Computed values

MgCd4Se5 (I-4); r2SCAN+rVV10; density: 5.17 g/cm³; energy above competing phases: 6 meV/atom; cohesive energy: 2.93 eV/atom
As$_3$Y$_4$ (R$\bar{3}$m, #166); r²SCAN; density: 5.14 g/cm³; energy above competing phases: 52 meV/atom; cohesive energy: 5.09 eV/atom; states at Fermi level: 0.39 per eV per atom
OsPt4 (R-3m); optB86b-vdW; density: 21.35 g/cm³; energy above competing phases: 37 meV/atom; states at Fermi level: 1.30 per eV per atom
AlCrMgS$_4$ (Imma, #74); r²SCAN; density: 2.92 g/cm³; energy above competing phases: 5 meV/atom; cohesive energy: 4.26 eV/atom
Cd4TeS3 (R3m); r2SCAN+rVV10; density: 5.14 g/cm³; energy above competing phases: 39 meV/atom; cohesive energy: 2.81 eV/atom
GaGeHf$_4$ (P4/mcc, #124); r²SCAN; density: 12.22 g/cm³; energy above competing phases: 10 meV/atom; cohesive energy: 5.96 eV/atom; states at Fermi level: 0.58 per eV per atom
Ca$_2$NiRhSn$_2$ (Pmc2$_1$, #26); r²SCAN; density: 6.21 g/cm³; energy above competing phases: 13 meV/atom; cohesive energy: 4.08 eV/atom; states at Fermi level: 0.49 per eV per atom
BeCa$_2$Pd$_6$ (Fm$\bar{3}$m, #225); r²SCAN; density: 8.18 g/cm³; energy above competing phases: -12 meV/atom; cohesive energy: 4.27 eV/atom; states at Fermi level: 0.26 per eV per atom
Bi$_4$SeTe$_2$ (P$\bar{3}$m1, #164); r2SCAN+D4; density: 7.15 g/cm³; energy above competing phases: 47 meV/atom; states at Fermi level: 0.01 per eV per atom
As$_2$CdGeK (P$\bar{1}$, #2); r²SCAN; density: 4.64 g/cm³; energy above competing phases: -20 meV/atom; cohesive energy: 2.71 eV/atom
LaY3Se4 (R-3m); r2SCAN+rVV10; density: 6.06 g/cm³; energy above competing phases: 0 meV/atom; cohesive energy: 5.60 eV/atom; states at Fermi level: 0.49 per eV per atom
Cd$_2$La (P6/mmm, #191); GGA-PBEsol; density: 7.95 g/cm³; energy above competing phases: -44 meV/atom; states at Fermi level: 0.72 per eV per atom
ullmannite-type PdSSb; r2SCAN+rVV10; density: 7.20 g/cm³; energy above competing phases: -57 meV/atom; cohesive energy: 3.90 eV/atom; states at Fermi level: 0.35 per eV per atom
AlLa$_3$O$_6$ (Cmc2$_1$, #36); r²SCAN; density: 5.76 g/cm³; energy above competing phases: 23 meV/atom; cohesive energy: 6.87 eV/atom
B$_2$Co$_2$N$_3$Nd$_3$ (I4/mmm, #139); r²SCAN; density: 7.75 g/cm³; energy above competing phases: -6 meV/atom; states at Fermi level: 0.23 per eV per atom
DyO$_6$SbTi (P312, #149); r2SCAN0; density: 6.45 g/cm³; energy above competing phases: 25 meV/atom